Calculated properties

DFT (LDA) gives Ni₂HfSi₂ (space group I4/mmm) a volume per atom of 13 Å³/atom.

SevenNet-l3i5+D3(BJ) (machine-learned potential) gives Al₂GaIn₃P₄As₂ (space group Cm) a volume per atom of 24 Å³/atom.